First-principles data

We ran r2SCAN+rVV10 on an O adatom on Rh(100) (remark: the program warned about an electronic state) and found that its nearest-neighbor Rh distance at the saddle point of the minimum-barrier hop is 1.89 angstrom, its Δz from the clean surface's topmost atom, at the saddle point of the hop with the lowest activation energy is 1.32 angstrom, its Bader charge at the transition state of the lowest-barrier hop is -0.76 e and its absolute value of the Hirshfeld-projected spin moment on the adatom, easiest-hop TS is 0.00 μB.